Computed values

With DD-PBE0 on HSE06 geometries, we obtain for a hydrogen interstitial complexed with a substitutional zinc impurity in diamond cubic elemental silicon [Fd3̄m] (charge 0, spin 1/2, about C1 symmetry, nucleus: Si with 3 Si at 2.32 to 2.36 Å and 1 Zn at 2.37 Å, 4.0 Å from the atom with the most spin) (remark: probably depends on the cell's size) a Voronoi spin population of the atom of 0.106 electrons.

Calculations on the etch step (*O)SiF3 + CH3F(g) → *OCH3 + SiF4(g) (CH3F breaking the last Si-O back bond; once the site has reacted with 2 HF) on α-cristobalite SiO₂(101) at a single-silanol coverage of 4.9 groups/nm² (in-plane cell area of 1.63 nm²) with HSE06-D3(BJ)//r2SCAN+rVV10 (remark: r2SCAN+rVV10 missed its lab check on barriers; a higher saddle may lie on the way; the saddle covers only a later part of the step; the saddle covers only part of the step) yield an Ea,rev (from adsorbed products) of 2.69 eV.

Calculations on Ir on Al's site in wurtzite AlN [P63mc] (in its lowest form at each charge) with hybrid DFT (HSE06) (remark: not checked against measurements) yield a hydrostatic strain-induced shift in formation energy for charge state q = 0 at ΔV/V = -1.5% of 106 meV, a hydrostatic strain-induced shift in formation energy for charge state q = 0 at ΔV/V = +1.5% of -104 meV, an E_form(ε_biax = -2%) − E_form(ε_biax = 0), (001) plane, q = 0 of 423 meV, an E_form(ε_biax = +2%) − E_form(ε_biax = 0), (001) plane, q = 0 of -447 meV, a strain-induced shift in formation energy for the lowest-energy defect orientation, uniaxial stress along [100], -1% strain, q = 0 of 75 meV and a strain-induced shift in formation energy for the lowest-energy defect orientation, uniaxial stress along [100], +1% strain, q = 0 of -83 meV.

With PBEsol on r2SCAN geometries, we obtain for the model's 2 O atoms bonded to two Zr in the amorphous ZrO2 in a stack of TiN(001)/a-ZrO₂/TiN(001) MIM structure with 5.2 added oxygen atoms per nm² (remark: atoms' shifts narrowly missed their lab check; one small model of the interface; the shift's zero is unsure by a few tenths of an eV) a site-averaged initial-state O 1s XPS shift relative to the mean line 3 to 5.5 Å away from the metal in amorphous ZrO₂ of -0.36 eV, a lowest O 1s binding energy shift in the initial-state approximation, relative to the average binding energy in amorphous ZrO₂ at 3–5.5 Å from the metal of -0.57 eV and a highest O 1s binding energy shift in the initial-state approximation, relative to the average binding energy in amorphous ZrO₂ at 3–5.5 Å from the metal of -0.15 eV.